Simulation summary

## GaAlSb2 (#115), rhodium atom occupying an aluminum lattice site, chemically ordered alloy
r²SCAN+rVV10 with HSE06 band edges results
remark: a lower state may be missing
0–0 transition energy for electron capture starting from charge state +1: 0.68 eV

## MgZn7Se8 (F-43m), Ta on Mg's site, an ordered alloy
r²SCAN with HSE06 band edges results
0–0 transition energy for electron capture starting from charge state +2: 1.50 eV
Franck-Condon shift dFC for capture of an electron by a center of charge +2: 0.26 eV
mean phonon energy Eph for capture of an electron by the +2 charge state: 25 meV
S (Huang–Rhys, lower bound) for e⁻ capture at q = +2: 10.3
classical energy barrier to non-radiative electron capture by the defect in charge state +2: 1.47 eV
PL FWHM (300 K, electron capture, initial charge +2): 0.28 eV

## orthorhombic antimony trisulfide, copper interstitial
r²SCAN+rVV10 with HSE06 band edges results
remark: a lower state may be missing
E_ZPL (hole capture, initial charge -1): 1.02 eV
Franck–Condon relaxation energy on hole trapping by the -1 charge state: 0.30 eV
average phonon energy ⟨ħω⟩ for hole trapping at a defect of charge -1: 18 meV
lower-bound estimate of the Huang–Rhys parameter S for hole trapping in charge state -1: 16.8
classical nonradiative hole-trapping barrier (defect charge -1 before capture): 0.44 eV
FWHM at room temperature of the luminescence from hole capture by a centre of charge -1: 0.30 eV

## MgZn3Se4 (#215), rhodium atom occupying a magnesium lattice site, chemically ordered alloy
DD-RSH-CAM results
E_ZPL (hole capture, initial charge -1): 2.48 eV
Franck–Condon relaxation energy on hole trapping by the -1 charge state: 0.39 eV
average phonon energy ⟨ħω⟩ for hole trapping at a defect of charge -1: 19 meV
lower-bound estimate of the Huang–Rhys parameter S for hole trapping in charge state -1: 20.5
classical nonradiative hole-trapping barrier (defect charge -1 before capture): 2.81 eV
vertical emission energy for radiative hole capture by the -1 state: 2.09 eV

## MgZnSe2 (P-4m2), P on Zn's site, an ordered alloy
HSE results
E_ZPL (hole capture, initial charge 0): 1.75 eV
Franck–Condon relaxation energy on hole trapping by the 0 charge state: 0.97 eV
average phonon energy ⟨ħω⟩ for hole trapping at a defect of charge 0: 15 meV
lower-bound estimate of the Huang–Rhys parameter S for hole trapping in charge state 0: 63.0
classical nonradiative hole-trapping barrier (defect charge 0 before capture): 0.16 eV
vertical emission energy for radiative hole capture by the 0 state: 0.79 eV

## ZnInGaO4 (R3m), Ba on Zn's site
HSE results
0–0 transition energy for electron capture starting from charge state +1: 2.90 eV
Franck-Condon shift dFC for capture of an electron by a center of charge +1: 1.01 eV
mean phonon energy Eph for capture of an electron by the +1 charge state: 44 meV
S (Huang–Rhys, lower bound) for e⁻ capture at q = +1: 23.1
classical energy barrier to non-radiative electron capture by the defect in charge state +1: 0.88 eV
emission peak energy for radiative electron capture in charge state +1: 1.89 eV

## bixbyite dysprosium oxide, nickel atom occupying a dysprosium lattice site, Wyckoff 8a site, 6-fold coordinated by O, mean neighbour distance 2.28 Å
r²SCAN with HSE06 band edges results
remark: a charge may not be stable; this method missed its lab check on levels
0–0 transition energy for electron capture starting from charge state 0: 3.59 eV
Franck-Condon shift dFC for capture of an electron by a center of charge 0: 1.15 eV
mean phonon energy Eph for capture of an electron by the 0 charge state: 57 meV
S (Huang–Rhys, lower bound) for e⁻ capture at q = 0: 20.1
classical energy barrier to non-radiative electron capture by the defect in charge state 0: 1.28 eV
PL FWHM (300 K, electron capture, initial charge 0): 0.68 eV

## MgAl2O4 spinel (Fd-3m), interstitial Ru
HSE results
remark: a lower state may be missing; this method missed its lab check on levels
0–0 transition energy for electron capture starting from charge state +3: 4.64 eV
Franck-Condon shift dFC for capture of an electron by a center of charge +3: 0.99 eV
mean phonon energy Eph for capture of an electron by the +3 charge state: 89 meV
classical energy barrier to non-radiative electron capture by the defect in charge state +3: 3.38 eV
emission peak energy for radiative electron capture in charge state +3: 3.65 eV
PL FWHM (300 K, electron capture, initial charge +3): 0.72 eV

## ferroelectric strontium bismuth tantalate, manganese atom occupying a strontium lattice site
HSE results
remark: this method missed its lab check on levels
0–0 transition energy for electron capture starting from charge state +1: 2.16 eV
Franck-Condon shift dFC for capture of an electron by a center of charge +1: 1.96 eV
mean phonon energy Eph for capture of an electron by the +1 charge state: 63 meV
classical energy barrier to non-radiative electron capture by the defect in charge state +1: 0.01 eV

## In3AlAs4 (#215), rhodium atom occupying an indium lattice site, chemically ordered alloy
HSE results
0–0 transition energy for electron capture starting from charge state +1: 0.73 eV
Franck-Condon shift dFC for capture of an electron by a center of charge +1: 0.20 eV
mean phonon energy Eph for capture of an electron by the +1 charge state: 23 meV
S (Huang–Rhys, lower bound) for e⁻ capture at q = +1: 8.6
classical energy barrier to non-radiative electron capture by the defect in charge state +1: 0.36 eV
emission peak energy for radiative electron capture in charge state +1: 0.53 eV

## luzonite Ga3AlAs4 (P-43m), interstitial Au, an ordered alloy
r²SCAN with HSE06 band edges results
remark: a lower state may be missing
E_ZPL (hole capture, initial charge -1): 0.97 eV
Franck–Condon relaxation energy on hole trapping by the -1 charge state: 0.25 eV
FWHM at room temperature of the luminescence from hole capture by a centre of charge -1: 0.27 eV

## Mg3CdTe4 (P-43m), P on Te's site, an ordered alloy
r²SCAN+rVV10 with HSE06 band edges + a polaron self-interaction correction results
remark: a charge may not be stable; this method missed its lab check on levels
0–0 transition energy for electron capture starting from charge state 0: 2.05 eV
Franck-Condon shift dFC for capture of an electron by a center of charge 0: 0.42 eV
mean phonon energy Eph for capture of an electron by the 0 charge state: 30 meV
S (Huang–Rhys, lower bound) for e⁻ capture at q = 0: 14.0
classical energy barrier to non-radiative electron capture by the defect in charge state 0: 1.59 eV
PL FWHM (300 K, electron capture, initial charge 0): 0.37 eV

## HfSiO4 (hafnium silicate) (#141), iron interstitial
HSE results
remark: a lower state may be missing; this method missed its lab check on levels
E_ZPL (hole capture, initial charge +1): 3.83 eV
Franck–Condon relaxation energy on hole trapping by the +1 charge state: 1.07 eV
average phonon energy ⟨ħω⟩ for hole trapping at a defect of charge +1: 71 meV
lower-bound estimate of the Huang–Rhys parameter S for hole trapping in charge state +1: 15.1
classical nonradiative hole-trapping barrier (defect charge +1 before capture): 1.77 eV
vertical emission energy for radiative hole capture by the +1 state: 2.76 eV

## Ge4SeS3 (P-1), interstitial C, an ordered alloy
r²SCAN+rVV10 with HSE06 band edges results
remark: a lower state may be missing; a charge may not be stable
0–0 transition energy for electron capture starting from charge state -1: 1.04 eV
Franck-Condon shift dFC for capture of an electron by a center of charge -1: 0.19 eV
mean phonon energy Eph for capture of an electron by the -1 charge state: 47 meV
S (Huang–Rhys, lower bound) for e⁻ capture at q = -1: 3.9
classical energy barrier to non-radiative electron capture by the defect in charge state -1: 0.97 eV
PL FWHM (300 K, electron capture, initial charge -1): 0.26 eV

## Al7BN8 (#8), palladium interstitial, chemically ordered alloy
r²SCAN with HSE06 band edges results
remark: a lower state may be missing
0–0 transition energy for electron capture starting from charge state +1: 3.41 eV
Franck-Condon shift dFC for capture of an electron by a center of charge +1: 0.73 eV
mean phonon energy Eph for capture of an electron by the +1 charge state: 88 meV
S (Huang–Rhys, lower bound) for e⁻ capture at q = +1: 8.3
classical energy barrier to non-radiative electron capture by the defect in charge state +1: 2.45 eV
PL FWHM (300 K, electron capture, initial charge +1): 0.62 eV

## rutile magnesium fluoride (#136), bismuth atom occupying a magnesium lattice site
HSE results
E_ZPL (hole capture, initial charge 0): 6.90 eV
Franck–Condon relaxation energy on hole trapping by the 0 charge state: 1.78 eV
average phonon energy ⟨ħω⟩ for hole trapping at a defect of charge 0: 52 meV
lower-bound estimate of the Huang–Rhys parameter S for hole trapping in charge state 0: 34.5
classical nonradiative hole-trapping barrier (defect charge 0 before capture): 3.67 eV
vertical emission energy for radiative hole capture by the 0 state: 5.12 eV